Simulation summary

When thermal ALD of Mo3Si on Si-terminated Mo3Si(110) from MoCl4, then SiCl4, then H2 (doses: 10 Pa for 2 s then 100 Pa for 10 s then 100 Pa for 10 s, with 5 s purges) is calculated with a mean-field microkinetic model on r2SCAN+rVV10//rev-vdW-DF2 (worse than guessing on published processes) (remark: this model missed its lab check; no growth of Mo3Si; that may be false, as this functional puts deposition too far uphill), the net Mo deposition per ALD cycle at 100 °C is 0.00 atoms/nm² and the net Si deposition per ALD cycle at 100 °C is 0.00 atoms/nm². We ran RPBE//rev-vdW-DF2 on CHNH* dissociation into CH* and NH* on the Al/Ni-terminated NiAl(110) surface (remark: not checked against measurements) and found that its ΔE of reaction with adsorbates at infinite separation is -0.32 eV. When oxygen vacancy (V_O) in amorphous indium gallium zinc oxide with In:Ga:Zn = 3:2:1 is calculated with HSE (remark: a learned potential made the glass; not checked against measurements; the RPA puts such levels lower in energy; some of its traps are shallow in r2SCAN, and may ionise in a larger cell), the SD of the (+2/0) CTL over sites is 0.30 eV, the standard deviation of the (+2/0) charge transition level over sites, after any downhill hop in each charge state is 0.29 eV and the σ_sites of the +2/0 transition level, both charges at a single site is 0.28 eV. When the reaction SiF3I* → SiF2I* + F* on Si-terminated PtSi(011) (axes b < a < c) is calculated with harmonic transition-state theory on r2SCAN+rVV10//rev-vdW-DF2 (remark: the same calculation in rev-vdW-DF2 missed its lab check on barriers; further bonds break past the saddle), the 200 °C forward rate constant, log10(k/s⁻¹) is 3.5, the 300 °C forward rate constant, log10(k/s⁻¹) is 5.2, the 400 °C forward rate constant, log10(k/s⁻¹) is 6.3, the log10 of the reverse rate constant in s⁻¹ at 300 °C, per site at unit coverages is -6.8 and the log10 of the reaction probability per gas-surface collision at 300 °C is -7.9. When an O atom (bonded to 2 In and 2 Zn; 2.54 Å from the defect) at an O vacancy (charge +2; the missing O was bonded to 1 In, 1 Ga and 1 Zn; nearest metals In at 2.2 Å, Zn at 2.7 Å, Ga at 2.8 Å, Zn at 3.0 Å and Zn at 3.2 Å) in amorphous InGaZnO4 of low density (5.24 g/cm³) is calculated with r²SCAN (remark: such values missed their lab check; a learned potential made the glass), the ¹⁷O NMR quadrupolar coupling parameter C_Q is -2.78 MHz and the η (EFG) is 0.72. We ran r2SCAN+rVV10 on the etch step (*O)SiF3 + HF(g) → *OH + SiF4(g) (HF breaking the last Si-O back bond; once the site has reacted with 1 HF) on α-quartz SiO2(0001) with 9.7 geminal OH groups per nm² (surface area of 1.44 nm² per cell) and found that its length of the O–H bond formed in the reaction, in the product geometry is 0.98 Å. We ran ωB97M-V/SMD//B3LYP-D4 on the first transition state in the aqueous cleavage of the Si-O bond of Si(CH3)2(OH)-OSi(OH)3 (a cluster model of a low-k organosilicate) by HF (3 further explicit waters, etchant at 1 mol/L, associative path; at this point: Si-F forms) and found that its Wiberg index of the scissile Si–O bond to the leaving group is 0.60, its net atomic charge of the silicon centre from intrinsic atomic orbitals is 1.70 e, its partial charge on the leaving oxygen from intrinsic atomic orbital analysis is -1.03 e and its Wiberg bond order (WBO) of the forming silicon–fluorine bond is 0.20. When P on Si's site next to P on Si's site in beta-Si3N4 (space group P63/m) (charge 0, Cs symmetry, local vibrational mode: the 2nd highest of 4, mostly of atoms other than the defect's P, in a phonon gap) is calculated with HSE06 at r2SCAN's lattice (remark: its lab check passed, but had no case like this), the harmonic vibrational wavenumber is 843 cm^-1. We ran HISS on interstitial O2 in a-InGaZnO with In:Ga:Zn = 4:1:1 (at a site next to a void, relaxing in charge state 0 to triplet O2 with one O–In bond of 2.49 Å and the other O not bonded to any metal) (remark: a learned potential made the glass; not checked against measurements, and a related check on crystals missed; one site in one model; includes a lasting rearrangement of the glass) and found that its correlation energy U is -0.11 eV. When dissociative ionization of gaseous B(NH3) by electron impact yielding B⁺ + NH3 + 2 e⁻ is calculated with PBE0-D3(BJ)//ωB97X-D3(BJ) (remark: not checked against measurements; the neutral has a lower form), the Eth (thermochemical, 0 K) is 9.39 eV. We ran rev-vdW-DF2 on SiH adsorbed on Ru/Si-terminated CsCl-type RuSi(110) (in-plane cell area 0.97 nm²) (remark: not checked against measurements; at best metastable in rev-vdW-DF2) and found that its average formation energy per adsorbate with respect to SiH4 and H2 gases, 9.3 adsorbates/nm² is -0.58 eV. When wz-Al0.75Sc0.25N alloyed with As at an anion fraction of 2.08% (fully relaxed Al36Sc12N47As supercell, one special quasi-random structure) is calculated with GGA-PBEsol, the static dielectric constant perpendicular to c at fixed strain is 9.90 and the static relative permittivity εr along c at constant strain is 13.37. When the elementary step *MoOCl4 + *Si(CH3)3 → *MoOCl3 + *SiCl(CH3)3 on the Mo(110) surface is calculated with rev-vdW-DF2 (remark: this method missed its lab check; the barrier may be far too high, as the path may not begin at the reactant's lowest pose; only an estimate, as no saddle converged), the Ea relative to separately adsorbed reactants is 2.29 eV. We ran PBEsol ΔSCF on r2SCAN+rVV10 geometries on an F atom (in F3S; bonded to S; one of 3 alike) of reacted SF6 (split into F3S (on Ru), 2 × F (on Al and Ru) and F (on Al)) on bare, unpassivated (110) RuAl (coverage = 1.00/nm2) (remark: not checked against measurements; other products may be lower) and found that its F 1s core-level shift (CLS) from F bound to S in gas-phase SF6 after conversion to the vacuum scale by adding the adsorbate-free surface's work function is -4.06 eV. When the aqueous conversion of [WO(HO2)(H2O2)(O2)(OH)] (roughly pentagonal bipyramidal, singlet, ligand bound by 3 O and 2 OH, protonated at O and coordinated O ×2) to [WO(H2O2)(O2)2(H2O)] (pentagonal bipyramidal, singlet, ligand bound by 4 O and 1 OH, protonated at O and coordinated O) (balanced by liquid water; ligand, in any protonation state: peroxide) is calculated with PBE0-D3(BJ)/SMD//B3LYP-D4 with no outer waters (remark: not checked against measurements), the change in standard Gibbs free energy at 25 °C is 8.6 kJ mol⁻¹. When I substituting for one Ru atom at a depth of 3.0 Å in Ru(10-10) is calculated with BEEF-vdW on rescaled rev-vdW-DF2 geometries (remark: the same calculation in rev-vdW-DF2 missed its lab check on pure metals), the substitution energy of I for Ru (I referenced to gas-phase HI minus ½ H2, Ru to solid Ru) is 3.85 eV and the ΔE_seg (this site minus the equivalent site at 4.6 Å depth) is 0.12 eV. When ZrO2 in the tetragonal P42/nmc phase with 6.25% aluminum and 6.25% tantalum substitution on the cation sublattice (epitaxial constraint: polar phase (001), biaxial strain +2%, orientation of lowest energy for this phase, 1 SQS, Zr28Al2Ta2O64) is calculated with DFT-LDA (remark: not checked against measurements; the tetragonal cell is distorted, and is tetragonal only on average), the pseudocubic short-axis length is 4.975 Å, the middle pseudocubic lattice parameter is 5.076 Å and the largest of the three pseudocubic cell lengths is 5.312 Å. When SrAuCd (space group Pnma, #62) (structure optimized with r2SCAN, axes chosen so that c > a > b) is calculated with r²SCAN, the G/A (ballistic) across (001) is 0.359 ×10¹⁵ S/m², the G/A (ballistic) across (100) is 0.349 ×10¹⁵ S/m², the G/A (ballistic) across (010) is 0.438 ×10¹⁵ S/m², the G/A (ballistic) across (110) is 0.451 ×10¹⁵ S/m², the G/A (ballistic) across (101) is 0.354 ×10¹⁵ S/m² and the G/A (ballistic) across (011) is 0.438 ×10¹⁵ S/m². We ran rev-vdW-DF2 on acetone adsorbed on W(110), with half a layer of O in threefold hollows (2×1) (coverage 0.88 per nm², intact) (remark: not checked against measurements) and found that its binding energy to the surface (negative if bound) is -1.10 eV. When an As_i center in WO3 (space group P2_1/c, #14) (chemical potentials referenced to the elemental phases) is calculated with rev-vdW-DF2 with HSE06 band edges (remark: a lower state may be missing; not checked against measurements), the formation energy with the Fermi level at midgap is -2.88 eV and the stable charge state q at midgap EF is 3 e. We ran r²SCAN on the coincidence interface of Cu(111) with Al-terminated wurtzite AlN(0001) (13:9 lattice match, 13.9° rotation, strains of -2.2% and -2.2% in AlN) (remark: not checked against measurements; an idealized interface) and found that its work of cleaving inside the Cu, leaving its interfacial layer attached is 2.78 J/m2. We ran HISS on a Cr_Si center in 4H-SiC (space group P6_3mc, #186) (Si(k) site, total magnetization 2 μ_B (q = 0) and 3 μ_B (q = -1)) (remark: such values missed their lab check) and found that its photon energy of vertical emission on electron capture at charge 0, if radiative is 0.79 eV, its optical ionization energy (vertical) for electron detrapping from charge -1 is 1.70 eV, its vertical optical emission energy, defect to valence band, charge -1 before capture is 1.98 eV and its vertical optical ionization energy, hole to the valence band, initial charge state 0 is 2.89 eV. We ran r2SCAN + transition-state theory on interstitial hydrogen in amorphous indium gallium zinc oxide (In:Ga:Zn = 10:1:1) (number of atoms: 177, sample index: 5) (remark: a learned potential made the glass; the activation energy is too high, to judge by measurements) and found that its activation energy of the defect diffusion coefficient, charge +1, 100–400 °C is 1.21 eV and its log10 of the diffusion pre-exponential factor D0 in cm²/s, charge state +1, 100 to 400 °C is -1.3. When Ti(N(CH3)2)Cp adsorbed on Si-terminated C49-TiSi2(021) (axes a < c < b) is calculated with rev-vdW-DF2 (remark: this method missed its lab check; some starts fell apart, so it may be short-lived), the formation energy relative to Ti(s), CH4(g), NH3(g) and H2(g) is 4.37 eV.